Calculated properties

compound; case; theory; remark; base-10 logarithm of the uptake rate on Ru(0001) relative to HfO₂ at 150 °C; base-10 logarithm of the uptake rate on Ru(0001) relative to HfO₂ at 250 °C; base-10 logarithm of the uptake rate on Ru(0001) relative to HfO₂ at 350 °C
bare Ru(0001) surface relative to amorphous HfO₂ with 6.7 OH nm⁻²; initial uptake of Hf(NO3)4 with no inhibitor, partial pressure of the precursor: 10 Pa; transition-state theory on rev-vdW-DF2//r2SCAN+rVV10 (no better than guessing on published processes); "this method missed its lab check on sticking probabilities; first steps on ideal surfaces, not a film's selectivity; one patch of a glass that a learned potential made; this approach missed its lab check on selectivity; uptake on HfO2 may be too high; uptake on Ru(0001) may be too high"; 0.0; 0.0; 0.1